Task: estimate the Meep, on r2SCAN+U with the gap of HSE06 result for ZrV2O7 [Pa-3].
Answer: wire-grid extinction ratio at 365 nm 0.0 dB and wire-grid transmittance at 365 nm 96 %

Q: What does Meep, on r2SCAN give for AlFe2Ho [R-3m] (gap: HSE06, wavelength: 365, period: 100, width: 30, height: 150)?
A: The wire-grid extinction ratio at 365 nm is 23.2 dB and the wire-grid transmittance at 365 nm is 65 %.

Task: estimate the Meep, on r2SCAN+U with the gap of HSE06 result for MoFeLaCaO6 [Pc].
Answer: wire-grid extinction ratio at 365 nm 2.7 dB and wire-grid transmittance at 365 nm 90 %

Task: estimate the Meep, on r2SCAN+U with the gap of HSE06 result for Cr3Mn3O8 [C2/m].
Answer: wire-grid extinction ratio at 365 nm 0.9 dB and wire-grid transmittance at 365 nm 94 %